Computed values

Formula & Space group & System & Theory & Remark & Result & measured \\
\hline
ordered Hf₀.₅Zr₀.₅Au₂ & C2/m & - & PET-OMAD-S (machine-learned potential) & - & Voigt–Reuss–Hill shear modulus 38.67 GPa; E_Hill 107.3 GPa; νH 0.387; isotropic aggregate VP 3.598 km/s; S-wave velocity of the polycrystalline material 1.545 km/s; Debye temperature from elastic wave velocities 198.1 K & - \\
CsI & - & (110) slab, ~10 Å thick, outermost Cs replaced by Tl & DFT-r2SCAN & - & ionisation energy 5.8 eV & - \\
CdH2O2 & P-3m1 & sheet, 4 layers & r2SCAN+rVV10 & - & ionisation energy 4.5 eV & - \\
CrTiS₂ & P3̄m1 & (101̄0) surface plane, 11.7 Å slab & DFT-PBE & - & E_surf 0.6 J m⁻² & - \\
CaPd₅Se & P4/mmm & In_{Ca} center, substitution level 1/4 & DFT-r2SCAN & - & energy of substitution 0.2 eV & - \\
AlAs & Pa3̄ & V_{Al}⁰ center, 32-atom simulation cell, Al-rich chemical potentials & DFT-r2SCAN & doubtful: it includes the strain energy of another functional's geometry & formation enthalpy 3.4 eV & - \\
ordered K₂PbPBr₀.₅Cl₀.₅ & Immm & - & WC & doubtful: it includes the strain energy of another functional's geometry & mixing energy relative to K₂PbPCl and K₂PbPBr in the Cmmm structure -2.193 meV per atom & - \\
RhGe & Pnma & (001) surface plane, 13.0 Å slab & DFT-PBE & - & density of states N(E) averaged over approximately EF ± 0.2 eV 0.485 states/eV per atom & - \\
ordered ZrNCl₀.₅Br₀.₅ & - & Bi_{Zr} center (site 1 of 2) in a sheet, substitution level 1/8 & HSEsol & doubtful & ionisation energy 7.2 eV & - \\
wurtzite InN & P6₃mc & (112̄0) surface plane, 7.1 Å slab & RPBE & - & electron affinity χ 4.6 eV & InN (P63mc): electron affinity 5.8 eV (approximate) \\
SnRbCsI₆ & F4̄3m & Te_{I} center, 16.7% Te-doped & PBE+D3 & doubtful: the moment doesn't fit the electron count, so bands are partly filled on this k-mesh & net μ_spin per cell 0.842 μB; highest spin moment of any atom 0.681 μB & - \\
CaF₂ & Fm3̄m & (111) surface plane, 9.6 Å slab & DFT-PBE & - & mean nearest-neighbor separation 2.381 Å; vertical distance between the film's topmost and bottommost nuclei 7.990 Å; minimum distance between any two atoms 2.376 Å & - \\
PdPtSi₂ & Pmn2₁ & (100) surface plane, 5.3 Å slab & DFT-PBEsol & - & vacuum work function 4.7 eV & - \\
HfWO5 & Pm & - & DFT-PBEsol & - & atomic volume 13 Å³/atom & - \\
Ge₂SiN₄ & Cc & Nᵢ⁰ center, supercell of 28 atoms & DFT-PBEsol & - & net μ_spin per cell 1 μB; highest spin moment of any atom 0.311 μB & - \\
Al₂Hf₅C₃ & R3̄m & - & PET-MAD-S 1.6 (machine-learned potential) & - & B0 142 GPa & - \\
MgCdCl4 & C2/m & sheet, 1 layer & PBE+D3(BJ) & - & ionisation energy 7.9 eV & - \\
WMoSi4 & C2/m & neutral Mo-on-W antisite, 36-atom cell & DFT-PBEsol & - & average outward displacement of the defect's nearest neighbors -0.003 Å; maximum host-atom displacement 0.005 Å & - \\
WP & P-6m2 & (11-20) surface, 6.4 Å film & DFT-PBEsol & - & E_surf 2.6 J m⁻² & - \\
AgP₂BiSe₆ & R3̄ & As_{Se} center (1-fold site), substitution level 1/24 & r2SCAN+D3(BJ) & - & a-axis lattice constant 6.651 Å; unit cell dimension c 40.00 Å; mean shortest interatomic distance from the doping site 2.271 Å; relative change in volume per atom -0.181 % & - \\
Ti₂CN & P4/mmm & V_{C}⁰ center, supercell of 32 atoms & DFT-PBE & - & average outward displacement of the defect's nearest neighbors 0.091 Å; maximum host-atom displacement 0.098 Å & - \\
CdAlCrS4 & Imma & - & DFT-PBE & - & ρ 3.846 g/cm^3; mean nearest-neighbor separation 2.444 Å; a-axis lattice constant 7.278 Å; b-axis length 7.332 Å; unit cell dimension c 10.34 Å; mean nearest-neighbour (NN) distance of chromium for a coordination number of 6 2.433 Å & - \\
SnSi9Ge2 & Fmm2 & - & DFT-r2SCAN & - & electron effective mass 0.20 m_0 & - \\
ZnPtTi₂ & P4mm & (110) surface plane, 9.1 Å slab & DFT-PBE & - & density of states N(E) averaged over approximately EF ± 0.2 eV 0.820 states/eV per atom & - \\
SnSe₂ & - & Bi_{Sn} center in a sheet, 25% Bi-doped & HSE03 & - & vacuum work function 6.0 eV & - \\
CrGe₂SeS₂ & Immm & - & DFT (LDA) & - & atomic volume 18 Å³/atom & - \\
ordered TiGe₀.₅Si₁.₅ & P2/c & - & DFT-PBEsol & - & minimum distance between any two atoms 2.523 Å & - \\
Sc₅GaN₆ & Pm & V_{N}⁰ center (site 5 of 6), 24-atom cell, chemical potentials of the pure elements & DFT-PBEsol & - & formation enthalpy 2.7 eV & - \\
AuScGe & P6₃mc & (101̄0) surface plane, 14.9 Å slab & DFT-r2SCAN & doubtful: it includes the strain energy of another functional's geometry & E_surf 1.5 J m⁻² & - \\
Cu₂SrGe₂ & I4/mmm & (100) surface plane, 8.4 Å slab & optB88-vdW & - & computed bandgap 0.0 eV & - \\
TiSe & Pnma & - & DFT-PBE & - & density of states N(E) averaged over approximately EF ± 0.4 eV 0.619 states/eV per atom & - \\
ordered HfZr₀.₅Ti₁.₅CN₂ & Amm2 & - & PET-OMat-S (machine-learned potential) & - & atomic volume 11 Å³/atom & - \\